DFT results

TiGeO$_4$ [P2/c], start: r²SCAN by G0W0@r2SCAN → G0W0-corrected r2SCAN minimum direct band gap 4.46 eV, E$_g$,dir − E$_g$ (G0W0 on r2SCAN) 0.29 eV
barium beryllium oxide (BaBe$_3$O$_4$) [P$\bar{6}$2c] by G0W0@r2SCAN → G0W0-corrected r2SCAN minimum direct band gap 6.85 eV, E$_g$,dir − E$_g$ (G0W0 on r2SCAN) 0.11 eV
tungsten molybdenum telluride (WMoTe$_4$) [P$\bar{6}$m2], start: r²SCAN by G0W0@r2SCAN → G0W0-corrected r2SCAN minimum direct band gap 1.26 eV, E$_g$,dir − E$_g$ (G0W0 on r2SCAN) 0.12 eV
Zr$_3$GeO$_7$ [C2/c], start: r²SCAN by G0W0@r2SCAN → G0W0-corrected r2SCAN minimum direct band gap 4.17 eV, E$_g$,dir − E$_g$ (G0W0 on r2SCAN) 0.00 eV
Na$_5$SiP$_3$ [P2$_1$/c] by G0W0@r2SCAN → G0W0-corrected r2SCAN minimum direct band gap 2.58 eV, E$_g$,dir − E$_g$ (G0W0 on r2SCAN) 0.06 eV
tin tungsten telluride (Sn$_3$WTe$_5$) [Pc], start: r²SCAN by G0W0@r2SCAN → G0W0-corrected r2SCAN minimum direct band gap 0.95 eV, E$_g$,dir − E$_g$ (G0W0 on r2SCAN) 0.08 eV
thallium actinium telluride (TlAcTe$_2$) [R$\bar{3}$m], start: r²SCAN by G0W0@r2SCAN → G0W0-corrected r2SCAN minimum direct band gap 2.70 eV, E$_g$,dir − E$_g$ (G0W0 on r2SCAN) 0.59 eV
SnGe$_2$O$_6$ [C2/c], start: r²SCAN by G0W0@r2SCAN → G0W0-corrected r2SCAN minimum direct band gap 5.46 eV, E$_g$,dir − E$_g$ (G0W0 on r2SCAN) 0.14 eV